| Compound | Symmetry | observed | Functional | Remark | Result |
|---|---|---|---|---|---|
| orthorhombic CrAgO4 | Cmcm, no. 63 | - | PBEsol+U | has imaginary modes | high-frequency relative permittivity 13.3; refractive index n 3.64; optical birefringence 1.509; sub-bandgap reflectance 0.324; electronic dipole polarizability 16.5 Å³ per formula unit; maximum polar LO phonon wavenumber 929 cm-1 |
| triclinic TiZrCa2Si2O10 | P-1, no. 2 | - | r2SCAN | - | high-frequency relative permittivity 3.74; lattice contribution to the permittivity ε_latt 15.4; refractive index n 1.93; optical birefringence 0.146; sub-bandgap reflectance 0.101; electronic dipole polarizability 22.1 Å³ per formula unit |
| Cu2MoO4(SeO3) | P21/c | - | r2SCAN+rVV10 and HSE06 | - | high-frequency relative permittivity 3.85; refractive index n 1.96; optical birefringence 0.173; sub-bandgap reflectance 0.106; electronic dipole polarizability 17.0 Å³ per formula unit; maximum polar LO phonon wavenumber 961 cm-1 |
| defect chalcopyrite Ga2ZnSe4 | I-4, no. 82 | - | HSE06 | - | high-frequency relative permittivity 6.45; refractive index n 2.54; optical birefringence 0.031; sub-bandgap reflectance 0.189; electronic dipole polarizability 26.1 Å³ per formula unit |
| MnPO4 | Pnma | refractive index 1.92 (purpurite, single crystal, at 589 nm, greatest principal value), size of the birefringence 0.07 (purpurite, at 589 nm) | r2SCAN+U and HSE06 | - | high-frequency relative permittivity 3.52; lattice contribution to the permittivity ε_latt 5.04; refractive index n 1.88; optical birefringence 0.149; sub-bandgap reflectance 0.093; electronic dipole polarizability 7.54 Å³ per formula unit |
| Eu2SiS4 | P21/m | - | r2SCAN and HSE06 | has imaginary modes | high-frequency relative permittivity 4.96; refractive index n 2.23; optical birefringence 0.046; sub-bandgap reflectance 0.145; electronic dipole polarizability 22.5 Å³ per formula unit; maximum polar LO phonon wavenumber 571 cm-1 |
| orthorhombic GdLiO2 | Pnma, no. 62 | - | r2SCAN and HSE06 | - | high-frequency relative permittivity 3.52; lattice contribution to the permittivity ε_latt 12.4; refractive index n 1.87; optical birefringence 0.112; sub-bandgap reflectance 0.093; electronic dipole polarizability 5.63 Å³ per formula unit |
| triclinic Sn5O10P2 | P-1, no. 2 | - | HSE06 | - | high-frequency relative permittivity 3.78; refractive index n 1.94; optical birefringence 0.076; sub-bandgap reflectance 0.103; electronic dipole polarizability 34.2 Å³ per formula unit |
| α-ZrS2O8 | - | - | HSE06 | - | high-frequency relative permittivity 3.10; refractive index n 1.76; optical birefringence 0.044; sub-bandgap reflectance 0.076; electronic dipole polarizability 12.7 Å³ per formula unit |
| monoclinic CrPSe2S2 | C2/m, no. 12 | - | r2SCAN+rVV10 and HSE06 | - | high-frequency relative permittivity 6.83; lattice contribution to the permittivity ε_latt 1.68; refractive index n 2.61; optical birefringence 0.709; sub-bandgap reflectance 0.199; electronic dipole polarizability 20.7 Å³ per formula unit |
| orthorhombic VBaTlO4 | Pnma, no. 62 | - | r2SCAN | has imaginary modes | high-frequency relative permittivity 4.08; refractive index n 2.02; optical birefringence 0.064; sub-bandgap reflectance 0.114; electronic dipole polarizability 14.8 Å³ per formula unit; maximum polar LO phonon wavenumber 879 cm-1 |
| monoclinic InSe2 | C2/m, no. 12 | - | HSE06 | - | high-frequency relative permittivity 8.54; refractive index n 2.92; optical birefringence 0.159; sub-bandgap reflectance 0.240; electronic dipole polarizability 13.4 Å³ per formula unit |
| orthorhombic Ca3AsN | - | - | r2SCAN | - | high-frequency relative permittivity 7.37; lattice contribution to the permittivity ε_latt 17.3; refractive index n 2.72; optical birefringence 0.012; sub-bandgap reflectance 0.213; electronic dipole polarizability 17.3 Å³ per formula unit |
| Sr3Ga2S6 | C2/c | - | HSE06 | - | high-frequency relative permittivity 4.55; refractive index n 2.13; optical birefringence 0.071; sub-bandgap reflectance 0.131; electronic dipole polarizability 35.2 Å³ per formula unit |
| tetragonal CaHI | P4/nmm, no. 129 | - | r2SCAN and r2SCAN+rVV10 | - | high-frequency relative permittivity 4.19; lattice contribution to the permittivity ε_latt 3.69; refractive index n 2.05; optical birefringence 0.042; sub-bandgap reflectance 0.118; electronic dipole polarizability 8.64 Å³ per formula unit |
| orthorhombic VRbSe2 | Fddd, no. 70 | - | HSE06 | - | high-frequency relative permittivity 5.42; refractive index n 2.33; optical birefringence 0.864; sub-bandgap reflectance 0.159; electronic dipole polarizability 17.2 Å³ per formula unit |
| trigonal MgLa6Ge2Se14 | P3, no. 143 | - | r2SCAN and r2SCAN+rVV10 | - | high-frequency relative permittivity 7.61; lattice contribution to the permittivity ε_latt 8.67; refractive index n 2.76; optical birefringence 0.040; sub-bandgap reflectance 0.219; electronic dipole polarizability 100 Å³ per formula unit |
| rhombohedral In2ScFeO6 | R3, no. 146 | - | HSE06 | - | high-frequency relative permittivity 4.45; refractive index n 2.11; optical birefringence 0.071; sub-bandgap reflectance 0.127; electronic dipole polarizability 15.1 Å³ per formula unit |
| orthorhombic GaBiSe3 | Ama2, no. 40 | - | HSE06 | - | high-frequency relative permittivity 8.15; refractive index n 2.85; optical birefringence 0.505; sub-bandgap reflectance 0.231; electronic dipole polarizability 24.3 Å³ per formula unit |
| cubic ZnCu2O4 | Fd-3m, no. 227 | - | HSE06 | - | high-frequency relative permittivity 7.90; refractive index n 2.81; optical birefringence 0.000; sub-bandgap reflectance 0.226; electronic dipole polarizability 11.8 Å³ per formula unit |
| CdC2O4·3H2O | P-1 | - | HSE06 | - | high-frequency relative permittivity 2.43; refractive index n 1.56; optical birefringence 0.043; sub-bandgap reflectance 0.048; electronic dipole polarizability 11.5 Å³ per formula unit |
| orthorhombic BiBaO2Cl | Cmcm, no. 63 | - | r2SCAN | - | high-frequency relative permittivity 3.86; lattice contribution to the permittivity ε_latt 8.29; refractive index n 1.97; optical birefringence 0.168; sub-bandgap reflectance 0.106; electronic dipole polarizability 12.9 Å³ per formula unit |
| triclinic Li2Rb2GeO4 | P-1, no. 2 | - | HSE06 | - | high-frequency relative permittivity 2.66; refractive index n 1.63; optical birefringence 0.024; sub-bandgap reflectance 0.058; electronic dipole polarizability 11.5 Å³ per formula unit |
| cubic In4AsP3 | P-43m, no. 215 | - | HSE06 | - | high-frequency relative permittivity 9.60; refractive index n 3.10; optical birefringence 0.000; sub-bandgap reflectance 0.262; electronic dipole polarizability 37.0 Å³ per formula unit |
| tetragonal PbS | I4/mmm, no. 139 | PbS (Fm-3m): electronic permittivity 17.2 (298 K), refractive index 3.91 | r2SCAN and r2SCAN+rVV10 | - | high-frequency relative permittivity 10.1; lattice contribution to the permittivity ε_latt 143; refractive index n 3.18; optical birefringence 0.839; sub-bandgap reflectance 0.272; electronic dipole polarizability 10.2 Å³ per formula unit |
| Ba2FeRuO6 | Fm-3m | - | HSE06 | - | high-frequency relative permittivity 6.63; refractive index n 2.57; optical birefringence 0.000; sub-bandgap reflectance 0.194; electronic dipole polarizability 20.1 Å³ per formula unit |
| Tl3SbS3 | R3m | - | HSE06 | - | high-frequency relative permittivity 8.73; refractive index n 2.95; optical birefringence 0.221; sub-bandgap reflectance 0.244; electronic dipole polarizability 33.3 Å³ per formula unit |
| triclinic Ge2B2O5 | P1, no. 1 | - | r2SCAN | - | high-frequency relative permittivity 3.65; lattice contribution to the permittivity ε_latt 6.47; refractive index n 1.91; optical birefringence 0.046; sub-bandgap reflectance 0.098; electronic dipole polarizability 12.3 Å³ per formula unit |
| Ca3In2O6 | Pmc21 | - | r2SCAN | - | high-frequency relative permittivity 3.90; lattice contribution to the permittivity ε_latt 11.4; refractive index n 1.98; optical birefringence 0.049; sub-bandgap reflectance 0.107; electronic dipole polarizability 17.1 Å³ per formula unit |
| orthorhombic AlMgLa3SrO8 | Amm2, no. 38 | - | HSE06 | - | high-frequency relative permittivity 4.02; refractive index n 2.01; optical birefringence 0.060; sub-bandgap reflectance 0.112; electronic dipole polarizability 22.1 Å³ per formula unit |
| rhombohedral CaBa2B6O12 | R-3c, no. 167 | - | r2SCAN | - | high-frequency relative permittivity 2.74; lattice contribution to the permittivity ε_latt 4.26; refractive index n 1.66; optical birefringence 0.117; sub-bandgap reflectance 0.061; electronic dipole polarizability 23.0 Å³ per formula unit |
| CaAlB3O7 | Cmme | refractive index 1.717 (johachidolite, at 589 nm, single value) | HSE06 | - | high-frequency relative permittivity 2.93; refractive index n 1.71; optical birefringence 0.006; sub-bandgap reflectance 0.069; electronic dipole polarizability 9.52 Å³ per formula unit |